We ran r²SCAN+SOC on tetragonal Sr8Ag (I4/mmm) (remark: doubtful: it includes the strain energy of another functional's geometry) and found that its heat of formation is 0.0 eV per atom. We ran HSEsol on the (100) surface of tetragonal MgMo2Si2 (P4/mbm) (9.9 Å thick layer) (remark: doubtful: it includes the strain energy of another functional's geometry) and found that its surface energy is 3.0 J/m^2. When trigonal CsCrVCl6 (P312) is calculated with hybrid DFT (HSE06), the maximum site-projected spin moment is 2.921 Bohr magnetons. When Ba3Bi2S8 (P-3m1) is calculated with PBEsol+D3(BJ), the heat of formation is -1.0 eV per atom. We ran DFT (r2SCAN) on a neutral Co-on-Al antisite (next to 6 Al, 4 Cu and 1 Rh) in RhCoCu2Al6 (P3m1) (30-atom cell) and found that its mean radial displacement of the defect's first coordination shell (positive outward) is -0.034 Å and its greatest distance moved by any host atom is 0.141 Å. We ran hybrid DFT (HSE06) on La substituting for Ti (15-fold site) in Ti5Sn3 (P63/mcm) (1 in 20) and found that its energy of substitution is 0.6 eV. When S_i^× in trigonal Sr3SSe2 (P-3m1) (24 atoms/cell) is calculated with rev-vdW-DF2, the calculated largest gap near E_F is 2.528 eV and the calculated HOMO-LUMO energy gap ΔE_HL is 2.528 eV. When the (100) surface of orthorhombic TiNiAs (Pnma) (12.3 Å thick layer) is calculated with DFT (r2SCAN), the density of states within about 0.2 eV of the Fermi energy is 0.670 states/eV per atom.